| crystal | symmetry | system | method | result |
|---|---|---|---|---|
| LiNbO2 | P63/mmc | +2% biaxial strain in the (10-10) plane, other dimensions held | PBEsol+DMFT | maximum long-time d-shell magnetic moment in the paramagnetic phase 0.046 μ_B; largest equal-time local magnetic moment of any d shell 1.513 μ_B |
| RuSbAs | P21/c | - | PBEsol+DMFT | maximum long-time d-shell magnetic moment in the paramagnetic phase 0.094 μ_B; largest equal-time local magnetic moment of any d shell 1.447 μ_B; m*/m_band 1.103 |
| TiPdNiAl | F-43m, #216 | - | PBEsol+DMFT | maximum long-time d-shell magnetic moment in the paramagnetic phase 0.172 μ_B; largest equal-time local magnetic moment of any d shell 1.599 μ_B; m*/m_band 1.272 |
| CoZn2 | P-3m1, #164 | - | PBEsol+DMFT | maximum long-time d-shell magnetic moment in the paramagnetic phase 0.725 μ_B; largest equal-time local magnetic moment of any d shell 1.503 μ_B; m*/m_band 2.186 |
| TaRhRu2 | I-4m2, #119 | on the lattice of TaRhCu2 | PBEsol+DMFT | maximum long-time d-shell magnetic moment in the paramagnetic phase 0.109 μ_B; largest equal-time local magnetic moment of any d shell 1.529 μ_B; m*/m_band 1.136 |
| ZrTi2N3 | R32 | - | PBEsol+DMFT | maximum long-time d-shell magnetic moment in the paramagnetic phase 0.113 μ_B; largest equal-time local magnetic moment of any d shell 1.470 μ_B; m*/m_band 1.135 |
| Ca2FeCo3Si2P2 | C2 | - | PBEsol+DMFT | maximum long-time d-shell magnetic moment in the paramagnetic phase 0.173 μ_B; largest equal-time local magnetic moment of any d shell 1.670 μ_B; m*/m_band 1.283 |
| AgTaWMo | Cmm2 | - | PBEsol+DMFT | maximum long-time d-shell magnetic moment in the paramagnetic phase 0.108 μ_B; largest equal-time local magnetic moment of any d shell 1.779 μ_B; m*/m_band 1.056 |
| CoAl2 | Fm-3m, #225 | - | PBEsol+DMFT | maximum long-time d-shell magnetic moment in the paramagnetic phase 0.135 μ_B; largest equal-time local magnetic moment of any d shell 1.305 μ_B; m*/m_band 1.258 |
| Mn2PtNi9 | P-3m1, #164 | - | PBEsol+DMFT | maximum long-time d-shell magnetic moment in the paramagnetic phase 3.635 μ_B; largest equal-time local magnetic moment of any d shell 3.773 μ_B |
| Ta5V | Cmmm, #65 | - | PBEsol+DMFT | maximum long-time d-shell magnetic moment in the paramagnetic phase 0.534 μ_B; largest equal-time local magnetic moment of any d shell 1.936 μ_B; m*/m_band 1.133 |
| Ti2C | P-3m1, #164 | - | PBEsol+DMFT | maximum long-time d-shell magnetic moment in the paramagnetic phase 0.101 μ_B; largest equal-time local magnetic moment of any d shell 1.561 μ_B; m*/m_band 1.130 |
| TaTiSi | Cmcm, #63 | - | PBEsol+DMFT | maximum long-time d-shell magnetic moment in the paramagnetic phase 0.190 μ_B; largest equal-time local magnetic moment of any d shell 1.614 μ_B; m*/m_band 1.119 |
| VGe | P213, #198 | - | PBEsol+DMFT | maximum long-time d-shell magnetic moment in the paramagnetic phase 0.212 μ_B; largest equal-time local magnetic moment of any d shell 1.911 μ_B; m*/m_band 1.295 |
| VO | P4/nmm, #129 | +2.25% shear strain between [100] and [001] | PBEsol+DMFT | maximum long-time d-shell magnetic moment in the paramagnetic phase 0.511 μ_B; largest equal-time local magnetic moment of any d shell 1.788 μ_B; m*/m_band 1.763 |
| SrMnGe | P4/nmm | +2% uniaxial strain along [001], other dimensions held | PBEsol+DMFT | maximum long-time d-shell magnetic moment in the paramagnetic phase 2.585 μ_B; largest equal-time local magnetic moment of any d shell 3.016 μ_B |
| Ni2B | I4/mcm, #140 | - | PBEsol+DMFT | maximum long-time d-shell magnetic moment in the paramagnetic phase 0.075 μ_B; largest equal-time local magnetic moment of any d shell 1.040 μ_B; m*/m_band 1.371 |
| Mo2CSi | Pmn21, #31 | - | PBEsol+DMFT | maximum long-time d-shell magnetic moment in the paramagnetic phase 0.102 μ_B; largest equal-time local magnetic moment of any d shell 1.745 μ_B; m*/m_band 1.099 |
| TiTaAl | P63/mmc, #194 | - | PBEsol+DMFT | maximum long-time d-shell magnetic moment in the paramagnetic phase 0.093 μ_B; largest equal-time local magnetic moment of any d shell 1.635 μ_B; m*/m_band 1.075 |
| WCo4Al3 | I4/mmm, #139 | on the lattice of WRu4Al3 | PBEsol+DMFT | maximum long-time d-shell magnetic moment in the paramagnetic phase 0.523 μ_B; largest equal-time local magnetic moment of any d shell 1.475 μ_B; m*/m_band 2.014 |
| Rb2PdS2 | Immm | +0.5% uniaxial strain along [100] | PBEsol+DMFT | maximum long-time d-shell magnetic moment in the paramagnetic phase 0.014 μ_B; largest equal-time local magnetic moment of any d shell 0.788 μ_B |
| Ti2MoAl5 | I4/mmm | - | PBEsol+DMFT | maximum long-time d-shell magnetic moment in the paramagnetic phase 0.436 μ_B; largest equal-time local magnetic moment of any d shell 1.773 μ_B; m*/m_band 1.295 |
| CoAsTe | Pmn21 | on the lattice of IrAsTe | PBEsol+DMFT | maximum long-time d-shell magnetic moment in the paramagnetic phase 0.097 μ_B; largest equal-time local magnetic moment of any d shell 1.383 μ_B; m*/m_band 1.282 |
| L12 CrPt3 | - | - | PBEsol+DMFT | maximum long-time d-shell magnetic moment in the paramagnetic phase 3.530 μ_B; largest equal-time local magnetic moment of any d shell 3.771 μ_B |